compound, symmetry, method, total magnetic moment per atom [μB/atom]
CuZn2F6, P42/mnm, r2SCAN+U, 0.00
La2CoIr3Ge4 (lanthanum cobalt iridium germanide), "P-4m2, No. 115", DFT-r2SCAN, 0.00
Ba-La-Zn compound Ba3LaZn4, "P4/mmm, No. 123", DFT-r2SCAN, 0.03
Lu2FeC4 (lutetium iron carbide), "Ibam, No. 72", DFT-r2SCAN, 0.00
BaScAs, P4/nmm, r2SCAN+rVV10, 0.28
CaFe3N3, P21/m, DFT-r2SCAN, 0.00
half-Heusler NiMnAs, -, DFT-r2SCAN, 1.34
Ni2UO10P2, "C2/m, No. 12", r2SCAN+U, 0.00
Rb4Ac3PuO8 (rubidium actinium plutonium oxide), "R-3m, No. 166", r2SCAN+U, 0.00
SrZrRuO6 (strontium zirconium ruthenium oxide), "P-31c, No. 163", DFT-r2SCAN, 0.22
NaSeBr4, "P-1, No. 2", r2SCAN+rVV10, 0.00
RbNa2CeBr6 (rubidium sodium cerium bromide), "R3, No. 146", r2SCAN+U, 0.10
NpO2(IO3)2, P21/c, r2SCAN+rVV10, 0.09
K2PtPuO6 (potassium platinum plutonium oxide), "Fm-3m, No. 225", DFT-r2SCAN, 0.20
Rb5Te2Cl2, "Cmce, No. 64", r2SCAN+rVV10, 0.11
Sr2MnN2 (strontium manganese nitride), "C2/m, No. 12", DFT-r2SCAN, 0.00
C22H30CoN12O8, "P-1, No. 2", r2SCAN+rVV10, 0.04
K4PaPu3O12 (potassium protactinium plutonium oxide), "Im-3m, No. 229", r2SCAN+U, 0.00
Mn2YCP, "Cmcm, No. 63", DFT-r2SCAN, 0.00
CoCa2PoO6, "P21/c, No. 14", r2SCAN+U, 0.00
Co-Ru compound Co5Ru, "Cm, No. 8", DFT-r2SCAN, 1.58
CsCe2Br6 (cesium cerium bromide), "P-31m, No. 162", r2SCAN+U, 0.33
Pu2Br3F, "C2/m, No. 12", r2SCAN+rVV10, 2.00
Sc-Co-Zn compound Sc2CoZn, "Cmcm, No. 63", DFT-r2SCAN, 0.13
Ta-Mn-Ru compound TaMnRu2, "P4/mmm, No. 123", DFT-r2SCAN, 1.00
BaGdB12, P4/mmm, DFT-r2SCAN, 0.00
Ti-Rh-Sn compound Ti2RhSn, "P4/mmm, No. 123", DFT-r2SCAN, 0.00
Cs2SrPu3O12 (cesium strontium plutonium oxide), "R-3m, No. 166", DFT-r2SCAN, 0.00
NiPtO4 (nickel platinum oxide), "Cmmm, No. 65", r2SCAN+U, 0.00
LaRh3B (lanthanum rhodium boride), "Pm-3m, No. 221", DFT-r2SCAN, 0.11
Hf-Mn-Ga compound HfMnGa, "Amm2, No. 38", DFT-r2SCAN, 0.00
KTlFe2Br8 (potassium thallium iron bromide), "P-1, No. 2", r2SCAN+U+rVV10, 0.00